r2SCAN on HSE06 geometries gives Ge on Si's site next to interstitial Si in diamond cubic Si in Fd-3m (charge -1, spin 1/2, about Cs symmetry, nucleus: Ge with 4 Si at 2.34 to 2.53 Å, part of the defect and with the most spin) (remark: probably depends on the cell's size; sensitive to the k-mesh) a site spin magnetisation (Voronoi-cell integration) of 0.123 electrons.
PBEsol on HSE06 geometries gives interstitial N next to interstitial N in monoclinic HfO2 in P21/c (charge -1, spin 1/2, about Ci symmetry, nucleus: Hf with 7 O at 2.09 to 2.35 Å and 2 N at 2.12 to 2.82 Å, 2.12 Å from the atom with the most spin, mean of 2 alike) a site spin magnetisation (Voronoi-cell integration) of 0.074 electrons.
DD-PBE0 on HSE06 geometries predicts that a vacancy–Si defect pair (V$_{C}$–Si$_{C}$) in 4H-SiC (4H polytype, charge +1, spin 1/2, on the quasi-cubic site of C and the quasi-cubic site of C, about C1 symmetry, nucleus: Si with 3 C at 1.87 to 1.92 Å and 1 Si at 2.56 Å, 3.3 Å from the atom with the most spin) has a site spin magnetisation (Voronoi-cell integration) of 0.060 electrons.
DD-PBE0 on HSE06 geometries predicts that Mn on Si's site in beta-Si3N4 in P63/m (charge 0, spin 3/2, about Cs symmetry, nucleus: Mn with 4 N at 1.80 to 1.85 Å, part of the defect and with the most spin) has a site spin magnetisation (Voronoi-cell integration) of 2.804 electrons.
r2SCAN on HSE06 geometries predicts that Mg on Si's site next to N on O's site in alpha-quartz SiO2 in P3221 (charge 0, spin 1/2, about C1 symmetry, nucleus: Si with 3 O at 1.59 to 1.62 Å and 1 N at 1.79 Å, 1.79 Å from the atom with the most spin) has a site spin magnetisation (Voronoi-cell integration) of 0.009 electrons.